Simulation summary

amorphous In-Ga-Zn oxide (In:Ga:Zn = 1:4:1), metal with a share of the trapped electrons at interstitial H (charge -1; with two electrons trapped on metals) by DFT (r2SCAN) (remark: such values missed their lab check; a learned potential made the glass; some sites may ionize in a larger cell; most sites include a lasting rearrangement of the glass; most sites are probably less stable than at charge +1) -> mean abs(C_Q) of ⁷¹Ga for 17 sites with Ga as that atom 22.5 MHz, lowest absolute value of e²qQ/h (C_Q) for ⁷¹Ga among 17 such sites occupied by gallium 10.3 MHz, largest magnitude of the ⁷¹Ga quadrupole coupling constant C_Q over 17 sites where the metal is Ga 34.3 MHz, SD (1σ) of absolute ⁷¹Ga C_Q values (17 Ga sites) 7.1 MHz
amorphous oxide of In and Ga in the atomic ratio 1:2, metal with a share of the trapped electrons at interstitial H (charge -1; with two electrons trapped on metals) by DFT (r2SCAN) (remark: such values missed their lab check; a learned potential made the glass; some sites aren't minima in HSE06; most sites include a lasting rearrangement of the glass; most sites are probably less stable than at charge +1) -> mean abs(C_Q) of ⁷¹Ga for 19 sites with Ga as that atom 22.7 MHz, lowest absolute value of e²qQ/h (C_Q) for ⁷¹Ga among 19 such sites occupied by gallium 12.9 MHz, largest magnitude of the ⁷¹Ga quadrupole coupling constant C_Q over 19 sites where the metal is Ga 37.2 MHz, SD (1σ) of absolute ⁷¹Ga C_Q values (19 Ga sites) 8.1 MHz
low-density non-crystalline InGaZnO<sub>4</sub> (mass density 5.24 g/cm³), nearest metal to an H on metal at an O vacancy holding one H (charge -1; with two electrons trapped on metals) by DFT (r2SCAN) (remark: such values missed their lab check; a learned potential made the glass; some sites may ionize in a larger cell; some sites include a lasting rearrangement of the glass; most sites are probably less stable than at charge +1) -> mean abs(C_Q) of ⁷¹Ga for 16 sites with Ga as that atom 16.9 MHz, lowest absolute value of e²qQ/h (C_Q) for ⁷¹Ga among 16 such sites occupied by gallium 5.0 MHz, largest magnitude of the ⁷¹Ga quadrupole coupling constant C_Q over 16 sites where the metal is Ga 31.0 MHz, SD (1σ) of absolute ⁷¹Ga C_Q values (16 Ga sites) 7.3 MHz, mean magnitude of the ⁷¹Ga quadrupole coupling constant C_Q over the 13 sites bonded to 3 O and 1 H 17.6 MHz
amorphous In-Ga-Zn oxide (In:Ga:Zn = 1:1:4), nearest metal to an H on metal at an O vacancy holding two H (charge 0) by DFT (r2SCAN) (remark: such values missed their lab check; a learned potential made the glass; some sites include a lasting rearrangement of the glass) -> largest magnitude of the ⁷¹Ga quadrupole coupling constant C_Q over 4 sites where the metal is Ga 18.6 MHz, SD (1σ) of absolute ⁷¹Ga C_Q values (4 Ga sites) 5.7 MHz
amorphous oxide of In and Ga in the atomic ratio 1:1, metal atom (of those within 4 Å) whose 1s level changes most at interstitial H (charge +1) by LAK on r2SCAN geometries (remark: such values missed their lab check; a learned potential made the glass; some sites include a lasting rearrangement of the glass) -> mean abs(C_Q) of ⁷¹Ga for 13 sites with Ga as that atom 17.3 MHz, lowest absolute value of e²qQ/h (C_Q) for ⁷¹Ga among 13 such sites occupied by gallium 7.1 MHz, largest magnitude of the ⁷¹Ga quadrupole coupling constant C_Q over 13 sites where the metal is Ga 30.0 MHz, SD (1σ) of absolute ⁷¹Ga C_Q values (13 Ga sites) 6.3 MHz, mean absolute ⁷¹Ga quadrupolar coupling constant C_Q for the 8 GaO_4 sites 17.1 MHz, mean absolute ⁷¹Ga quadrupolar coupling constant C_Q for the 5 GaO_5 sites 17.5 MHz